α-cristobalite SiO2(101) with 4.9 single silanols per nm², reaction O-Zr(NEtMe)3* + O3 → O-Zr(NEtMe)2(NMeCHMe-OOOH)* (oxidant's insertion; following O-H* + Zr(NEtMe)4 → O-Zr(NEtMe)3* + HNEtMe; the grafted Zr is bonded to one O and one OH of the surface), 1.63 nm² cell by transition-state theory on rev-vdW-DF2//r2SCAN+rVV10 (remark: not checked against measurements; a higher saddle may lie on the way; a spin crossing wasn't calculated; an electron probably moves on adsorption; its electronic state is in doubt; one determinant describes ozone poorly; the surface has already gained unpaired spins) -> log10 of the rate constant of crossing the barrier in s⁻¹ (from the adsorbed state, 100 °C) 10.5, log10 of the rate constant of crossing the barrier in s⁻¹ (from the adsorbed state, 200 °C) 11.1, log10 of the rate constant of crossing the barrier in s⁻¹ (from the adsorbed state, 300 °C) 11.4, log10 of the rate constant of crossing the barrier in s⁻¹ (from the adsorbed state, 400 °C) 11.7